Computed values

At the r2SCAN level, ScAl16N17 (Cmc21) shows a largest longitudinal piezoelectric stress coefficient of 1.72 C/m², a largest longitudinal piezoelectric strain coefficient of 6.5 pC/N, a largest longitudinal piezoelectric voltage coefficient of 63.4 mV m/N, a largest piezoelectric shear coefficient of 7.6 pC/N, a hydrostatic piezoelectric coefficient of 1.4 pC/N and a largest coupling of a longitudinal thickness vibration of 8.7 %.
At the PBEsol level, KBa4Be4V2O18B4ICl2 (P4_2nm) shows a largest longitudinal piezoelectric stress coefficient of 0.82 C/m², a largest longitudinal piezoelectric strain coefficient of 11.5 pC/N, a largest longitudinal piezoelectric voltage coefficient of 132.2 mV m/N, a largest piezoelectric shear coefficient of 9.5 pC/N, a hydrostatic piezoelectric coefficient of 9.1 pC/N and a largest coupling of a longitudinal thickness vibration of 10.2 %.
At the r2SCAN+U level, CrIO6Se (P3) shows a largest longitudinal piezoelectric stress coefficient of 1.29 C/m², a largest longitudinal piezoelectric strain coefficient of 35.1 pC/N, a largest piezoelectric shear coefficient of 30.1 pC/N, a hydrostatic piezoelectric coefficient of 25.1 pC/N, a least principal strain coefficient in a field along the polar axis of -5.0 pC/N and a largest transverse coefficient e31,f of a clamped film of 0.42 C/m².
At the PBEsol level, TiSnF6 (C2) shows a largest longitudinal piezoelectric stress coefficient of 1.00 C/m², a hydrostatic piezoelectric coefficient of 10.9 pC/N and a least principal strain coefficient in a field along the polar axis of -0.3 pC/N.
At the r2SCAN+U level, GaFeBi2O6 (Pc) shows a largest longitudinal piezoelectric stress coefficient of 5.20 C/m², a largest longitudinal piezoelectric strain coefficient of 138.1 pC/N, a largest piezoelectric shear coefficient of 273.6 pC/N, a hydrostatic piezoelectric coefficient of 29.2 pC/N and a largest transverse coefficient e31,f of a clamped film of 7.74 C/m².
At the r2SCAN level, Ga7Y2La5O21 (R3) shows a largest longitudinal piezoelectric stress coefficient of 3.16 C/m², a largest longitudinal piezoelectric strain coefficient of 12.2 pC/N, a largest longitudinal piezoelectric voltage coefficient of 29.3 mV m/N, a largest piezoelectric shear coefficient of 11.3 pC/N, a hydrostatic piezoelectric coefficient of 10.3 pC/N and a largest coupling of a longitudinal thickness vibration of 8.8 %.
According to r2SCAN, AlAg2BSe4 (I-4) has a largest longitudinal piezoelectric stress coefficient of 0.32 C/m², a largest transverse coefficient e31,f of a clamped film of 0.55 C/m² and a hydrostatic piezoelectric coefficient of 0.0 pC/N.
At the r2SCAN level, wurtzite MnO (P63mc) shows a largest longitudinal piezoelectric stress coefficient of 0.81 C/m², a largest longitudinal piezoelectric strain coefficient of 16.4 pC/N, a largest piezoelectric shear coefficient of 24.4 pC/N, a hydrostatic piezoelectric coefficient of 1.7 pC/N, a least principal strain coefficient in a field along the polar axis of -14.5 pC/N and a largest transverse coefficient e31,f of a clamped film of 1.06 C/m².
At the r2SCAN+U level, ScFeBi2O6 (Pc) shows a largest longitudinal piezoelectric stress coefficient of 5.15 C/m², a largest longitudinal piezoelectric strain coefficient of 99.3 pC/N, a largest piezoelectric shear coefficient of 179.3 pC/N, a hydrostatic piezoelectric coefficient of 35.7 pC/N and a largest transverse coefficient e31,f of a clamped film of 5.66 C/m².
At the r2SCAN level, CsBeB3O6 (Pna21) shows a largest longitudinal piezoelectric stress coefficient of 0.22 C/m², a largest longitudinal piezoelectric strain coefficient of 9.9 pC/N, a largest longitudinal piezoelectric voltage coefficient of 212.6 mV m/N, a largest piezoelectric shear coefficient of 18.2 pC/N, a hydrostatic piezoelectric coefficient of 2.9 pC/N and a largest coupling of a longitudinal thickness vibration of 1.7 %.
According to r2SCAN+U, GaFe2Bi3O9 (Cc) has a largest longitudinal piezoelectric stress coefficient of 5.06 C/m², a largest longitudinal piezoelectric strain coefficient of 114.1 pC/N, a largest piezoelectric shear coefficient of 222.4 pC/N, a hydrostatic piezoelectric coefficient of 29.4 pC/N and a largest transverse coefficient e31,f of a clamped film of 6.79 C/m².
At the r2SCAN level, SnBaK2SeS3 (Cc) shows a largest longitudinal piezoelectric stress coefficient of 0.69 C/m², a largest longitudinal piezoelectric voltage coefficient of 421.9 mV m/N, a largest coupling of a longitudinal thickness vibration of 15.1 %, a largest coupling of a shear thickness vibration of 41.3 %, a largest transverse coefficient e31,f of a clamped film of 1.11 C/m² and a largest harvesting figure e31,f²/ε of 10.1 GPa.
At the r2SCAN level, Zn8N8H16ClF7 (P1) shows a largest longitudinal piezoelectric stress coefficient of 0.18 C/m², a largest transverse coefficient e31,f of a clamped film of 0.17 C/m² and a largest harvesting figure e31,f²/ε of 0.5 GPa.
At the r2SCAN+U level, NiMgP2O7 (P2_1) shows a largest longitudinal piezoelectric stress coefficient of 0.39 C/m², a largest longitudinal piezoelectric strain coefficient of 3.6 pC/N, a largest piezoelectric shear coefficient of 9.7 pC/N, a hydrostatic piezoelectric coefficient of 3.7 pC/N, a least principal strain coefficient in a field along the polar axis of 0.5 pC/N and a largest transverse coefficient e31,f of a clamped film of 0.40 C/m².
At the PBEsol level, Na3PO4 (Pmn2_1) shows a largest longitudinal piezoelectric stress coefficient of 0.58 C/m², a largest longitudinal piezoelectric strain coefficient of 11.6 pC/N, a largest longitudinal piezoelectric voltage coefficient of 212.8 mV m/N, a largest piezoelectric shear coefficient of 17.1 pC/N, a hydrostatic piezoelectric coefficient of 0.2 pC/N and a largest coupling of a longitudinal thickness vibration of 8.1 %.
At the r2SCAN level, BaGa3AlThN6 (P1) shows a largest longitudinal piezoelectric stress coefficient of 1.17 C/m², a largest longitudinal piezoelectric strain coefficient of 13.6 pC/N, a largest longitudinal piezoelectric voltage coefficient of 68.6 mV m/N, a largest piezoelectric shear coefficient of 30.2 pC/N, a hydrostatic piezoelectric coefficient of 1.9 pC/N and a largest coupling of a longitudinal thickness vibration of 3.7 %.
At the r2SCAN+U level, FeKO2 (Pna2_1) shows a largest longitudinal piezoelectric stress coefficient of 0.35 C/m², a largest longitudinal piezoelectric strain coefficient of 11.2 pC/N, a largest piezoelectric shear coefficient of 20.2 pC/N, a hydrostatic piezoelectric coefficient of 4.1 pC/N, a least principal strain coefficient in a field along the polar axis of -11.2 pC/N and a largest transverse coefficient e31,f of a clamped film of 0.58 C/m².
At the PBEsol+U level, Ti3FeBiBa3O12 (R3m) shows a largest longitudinal piezoelectric stress coefficient of 4.00 C/m², a largest longitudinal piezoelectric strain coefficient of 39.9 pC/N, a largest longitudinal piezoelectric voltage coefficient of 76.3 mV m/N, a largest piezoelectric shear coefficient of 79.4 pC/N, a hydrostatic piezoelectric coefficient of 19.8 pC/N and a largest coupling of a longitudinal thickness vibration of 21.6 %.